Computed values

Task: estimate the ωB97M-V/SMD//B3LYP-D4 result for the second intermediate in the aqueous cleavage of the Si-N bond of Si(NH2)2(OH)-NH2 (a cluster model of silicon nitride) by HF with H3PO4 (3 further explicit waters, etchant at 1 mol/L, its parts already together, associative path; at this point: adduct).
Answer: Wiberg bond order between the central Si and the leaving N 0.42, IAO net charge q(Si) of the central atom 1.82 e, IAO atomic charge on the departing N atom -0.78 e and Si-F WBO (newly formed bond) 0.49

Task: estimate the ωB97M-V/SMD//B3LYP-D4 result for the third intermediate in the aqueous cleavage of the Si-N bond of Si(NH2)2(OH)-NH2 (a cluster model of silicon nitride) by F⁻ (3 further explicit waters, etchant at 1 mol/L, associative path; at this point: adduct).
Answer: Wiberg bond order between the central Si and the leaving N 0.73, IAO net charge q(Si) of the central atom 1.80 e, IAO atomic charge on the departing N atom -1.02 e and Si-F WBO (newly formed bond) 0.48

Q: What does ωB97M-V/SMD//B3LYP-D4 give for the second transition state in the aqueous cleavage of the Si-N bond of Si(OSiH3)3-NHSiH3 (a cluster model of silicon oxynitride) by two HF (3 further explicit waters, etchant at 1 mol/L, its parts already together, associative path; at this point: Si-N breaks)?
A: The Wiberg bond order between the central Si and the leaving N is 0.18, the IAO net charge q(Si) of the central atom is 1.94 e and the IAO atomic charge on the departing N atom is -0.98 e.

Task: estimate the ωB97M-V/SMD//B3LYP-D4 result for the intermediate in the aqueous cleavage of the Si-N bond of Si(NH2)(OH)2-NH2 (a cluster model of silicon nitride) by HF2⁻ with NH4⁺ (3 further explicit waters, etchant at 1 mol/L, its parts already together, associative path; at this point: adduct).
Answer: Wiberg bond order between the central Si and the leaving N 0.42, IAO net charge q(Si) of the central atom 1.85 e, IAO atomic charge on the departing N atom -0.77 e and Si-F WBO (newly formed bond) 0.48